Simulation summary

At the DFT-r2SCAN level, monoclinic NaAgAl2F8 (P2_1/m, no. 11) shows a self-trapped hole level depth of 3.52 eV and a self-trapped hole (STH) binding energy of 1.65 eV.

According to DFT-r2SCAN, ordered inverse spinel Mg2TiO4 has a self-trapped hole level depth of 2.24 eV and a self-trapped hole (STH) binding energy of 0.76 eV.

According to DFT-r2SCAN, orthorhombic Sc2IF5 (Cmmm, no. 65) has a self-trapped hole level depth of 1.63 eV, a self-trapped hole (STH) binding energy of 0.51 eV and a hole polaron hopping barrier of 0.06 eV.

At the DFT-r2SCAN level, orthorhombic TmCuO2 (Pnnm, no. 58) shows a self-trapped hole level depth of 1.67 eV and a self-trapped hole (STH) binding energy of 0.70 eV.